Calculated properties

At the PBEsol ΔSCF on r²SCAN+rVV10 geometries level, a surface Si atom (bonded to F and 2 Si, and to O of the adsorbate; 1.4 Å below the adsorbate-free surface's top heavy atom; Si-F 1.61 Å, Si-Si 2.35 Å, Si-adsorbate O 1.65 Å) beside reacted H2O2 (split into 2 × OH (on Si)) on Si(100)-(2×1), with one F on each dimer atom (coverage 0.85 per nm²) (remark: other products may be lower) shows a core-level Si 2p3/2 binding energy (from the vacuum level of the adsorbate-free surface, calibrated to one measured line) of 107.59 eV and a core-level Si 2p3/2 binding-energy shift (relative to the substrate's own line) of 1.96 eV.